{"formula": "CdAlSbSe", "sg": "R3m, No. 160", "xc": "PET-OMAD-S (machine-learned potential)", "remark": "without LO-TO splitting", "top zone-centre optical mode [cm-1]": 336}
{"formula": "CaZrNi2Sb2(11-20) slab", "sg": "R3m, No. 160", "case": "film thickness 8.7 Å", "xc": "HSE06 hybrid DFT", "ionization potential (IP) [eV]": 4.0}
{"formula": "Sc3SiN", "sg": "P4/mbm", "case": "(100) surface, 9.1 Å film", "xc": "HSE06 hybrid DFT", "calculated band gap [eV]": 0.0}
{"formula": "W2Mo5", "sg": "I4/mmm, No. 139", "xc": "PET-MAD-S 1.6 (machine-learned potential)", "polycrystalline shear modulus in the Voigt-Reuss-Hill approximation [GPa]": 101.3, "Young's modulus (Voigt–Reuss–Hill average) [GPa]": 259.6, "C11 [GPa]": 336.4, "C12 [GPa]": 129.4, "C13 [GPa]": 129.6, "C33 [GPa]": 335.6}
{"formula": "La2Co7PtSi2", "sg": "C2/m, No. 12", "xc": "MACE-MPA-0 (machine-learned potential)", "polycrystalline transverse sound velocity [km/s]": 2.400, "Debye temperature from elastic constants [K]": 326.1}
{"formula": "LiAgAl2Se4", "sg": "I-4, No. 82", "case": "point defect V_{Se}⁰, 32-site supercell, all Δμ = 0 relative to the elemental phases", "xc": "HSE06 hybrid DFT", "remark": "doubtful: it includes the strain energy of another functional's geometry", "E_f [eV]": 3.4}
{"formula": "In4Sn5", "sg": "C2/m, No. 12", "xc": "PET-MAD-S 1.6 (machine-learned potential)", "remark": "doubtful: it relaxed to a cell whose proportions differ from the given one's by over 8%", "polycrystalline shear modulus in the Voigt-Reuss-Hill approximation [GPa]": 5.26, "Young's modulus (Voigt–Reuss–Hill average) [GPa]": 15.19, "isotropic Poisson ratio (VRH)": 0.443, "longitudinal wave velocity of the polycrystalline aggregate [km/s]": 2.668, "polycrystalline transverse sound velocity [km/s]": 0.851, "Debye temperature from elastic constants [K]": 96.49}
{"formula": "barium orthosilicate (Ba2SiO4)", "sg": "P2_1/m, No. 11", "case": "(010) slab, film thickness 5.7 Å", "xc": "HSE06 hybrid DFT", "calculated band gap [eV]": 4.4}
{"formula": "Fe5Ga2Si", "sg": "I4/mmm, No. 139", "xc": "DFT (PBEsol)", "electronic DOS in a window of about ±0.4 eV centered on the Fermi energy [states/eV per atom]": 0.831, "spin polarization P close to the Fermi level [%]": 19.97, "polycrystalline shear modulus in the Voigt-Reuss-Hill approximation [GPa]": 122.4, "Young's modulus (Voigt–Reuss–Hill average) [GPa]": 312.8, "C11 [GPa]": 415.1, "C12 [GPa]": 123.0}
{"formula": "Ta2WMo", "sg": "Fm-3m, No. 225", "case": "point defect V_{W}⁰, cell size N_atoms = 32", "xc": "HSE06 hybrid DFT", "electronic DOS in a window of about ±0.4 eV centered on the Fermi energy [states/eV per atom]": 0.662}
{"formula": "MnGe4Se5(110) slab", "sg": "I4, No. 79", "case": "film thickness 12.3 Å", "xc": "HSE06 hybrid DFT", "electron affinity χ [eV]": 3.5}
{"formula": "Al2SiSe", "sg": "I-42d", "case": "(110) surface, 4.0 Å film", "xc": "DFT-LDA", "remark": "doubtful: it includes the strain energy of another functional's geometry", "surface energy [J m⁻²]": 0.7}
{"formula": "Hf8C5N3", "sg": "R-3m, No. 166", "case": "point defect V_{Hf}⁰ (next to 3 C and 3 N), 32-site supercell, all Δμ = 0 relative to the elemental phases", "xc": "DFT (PBEsol)", "E_f [eV]": 6.2}
{"formula": "LaCu3Ga4", "sg": "P4/mmm, No. 123", "case": "point defect V_{Cu}⁰ (5-fold site), 32-site supercell, all Δμ = 0 relative to the elemental phases", "xc": "HSE06 hybrid DFT", "remark": "doubtful: it includes the strain energy of another functional's geometry", "E_f [eV]": 0.8}
{"formula": "Mg3WPt12", "sg": "P4/mmm", "xc": "DFT (PBEsol)", "electronic DOS in a window of about ±0.4 eV centered on the Fermi energy [states/eV per atom]": 0.684}
{"formula": "Ni3InAl2", "sg": "P4/mmm", "case": "(101) surface, 11.1 Å film", "xc": "DFT (PBEsol)", "electronic DOS in a window of about ±0.2 eV centered on the Fermi energy [states/eV per atom]": 0.502}